InSb(110) (F-43m)/LaRhO3(001) (Pnma) stack by r²SCAN+rVV10 with HSE06 band edges => valence offset (film less substrate) 0.70 eV, conduction offset (film less substrate) -1.35 eV
P63mc GaN(10-10) on I41/amd CaCrO4(110) by r²SCAN+rVV10 => work of separation 0.75 J/m², shortest distance across 1.96 Å, interface dipole 0.27 eV
LaAlO3(11-20) (R-3c) with a LiGa(110) (Fd-3m) overlayer by r²SCAN+rVV10 (remark: this method failed a lab check: work of separation) => work of separation 1.22 J/m²
SiO2/4H-SiC(0001) interface with Hf on the Si site, 1.74 x 10^14 cm^-2 by DFT (r2SCAN) (remark: a nearly equal site gives another shift; an idealized interface; this method failed its lab check) => segregation energy (from the interior of 4H-SiC) -3.20 eV